rev-vdW-DF2 gives an ordered monolayer of the phosphonic acid C7H9O3P (R-PO(OH)2 → RPO3H* + ½ H2, R = benzyl) on bare Ir(111) surface (4.49 molecules per nm², 2 per cell) (remark: not checked against measurements) a work function of the uncoated surface of 5.79 eV. r²SCAN+rVV10 on rev-vdW-DF2 geometries predicts that an ordered monolayer of the sulfonic acid C18H38O3S (R-SO3H → RSO3* + ½ H2, R = octadecyl) on bare Pt(111) surface (5 molecules per nm², 1 per cell) (remark: not checked against measurements) has a work function of the uncoated surface of 5.84 eV. BEEF-vdW on rev-vdW-DF2 geometries gives an ordered monolayer of the phosphonic acid C12H24F3O3P (R-PO(OH)2 → RPO3H* + ½ H2, R = 12,12,12-trifluorododecyl) on bare Al(111) surface (4.15 molecules per nm², 2 per cell) (remark: not checked against measurements) a work function of the uncoated surface of 4.27 eV. optB88-vdW on rev-vdW-DF2 geometries gives an ordered monolayer of the sulfonic acid C10H5F17O3S (R-SO3H → RSO3* + ½ H2, R = 1H,1H,2H,2H-perfluorodecyl) on bare Ta(110) (3.72 molecules per nm², 2 per cell) (remark: not checked against measurements; noisy by about 0.05 eV) a work function of the uncoated surface of 4.99 eV. optB88-vdW on rev-vdW-DF2 geometries gives an ordered monolayer of the carboxylic acid C7H5F9O2 (R-COOH → RCOO* + ½ H2, R = 1H,1H,2H,2H-perfluorohexyl) on adsorbate-free TiN(100) (3.2 molecules per nm², 2 per cell) (remark: not checked against measurements; noisy by about 0.05 eV) a work function of the uncoated surface of 3.19 eV. r²SCAN+rVV10 on rev-vdW-DF2 geometries gives an ordered monolayer of the phosphonic acid C12H27O3P (R-PO(OH)2 → RPO3H* + ½ H2, R = dodecyl) on bare Ti(0001) (4.49 molecules per nm², 1 per cell) (remark: not checked against measurements; r2SCAN+rVV10's magnetism here may be an artefact) a work function of the uncoated surface of 4.62 eV. optB88-vdW on rev-vdW-DF2 geometries gives an ordered monolayer of the carboxylic acid C7HF5O2 (R-COOH → RCOO* + ½ H2, R = pentafluorophenyl) on adsorbate-free NiAl(110) (2.89 molecules per nm², 1 per cell) (remark: not checked against measurements; noisy by about 0.05 eV) a work function of the uncoated surface of 4.90 eV. BEEF-vdW on rev-vdW-DF2 geometries predicts that an ordered monolayer of the thiol C8H18S (R-SH → RS* + H*, R = octyl, H* on a surface anion) on adsorbate-free RuO2(110) (2.55 molecules per nm², 1 per cell) (remark: not checked against measurements; r2SCAN+rVV10's magnetism here may be an artefact) has a work function of the uncoated surface of 5.78 eV. r²SCAN+rVV10 on rev-vdW-DF2 geometries gives an ordered monolayer of the thiol C11H22S (R-SH → RS* + ½ H2, R = undec-10-enyl) on bare Cu(100) (3.94 molecules per nm², 1 per cell) (remark: not checked against measurements) a work function of the uncoated surface of 4.66 eV. rev-vdW-DF2 gives an ordered monolayer of the carboxylic acid C11H5F17O2 (R-COOH → RCOO* + ½ H2, R = 1H,1H,2H,2H-perfluorodecyl) on bare θ-TaN(0001), ending in Ta (2.69 molecules per nm², 1 per cell) (remark: not checked against measurements) a work function of the uncoated surface of 5.29 eV. optB88-vdW on rev-vdW-DF2 geometries predicts that an ordered monolayer of the amine C8H19N (R-NH2 → RNH2*, R = octyl) on bare Ni(111) surface (3.85 molecules per nm², 1 per cell) (remark: not checked against measurements; noisy by about 0.05 eV) has a work function of the uncoated surface of 5.39 eV.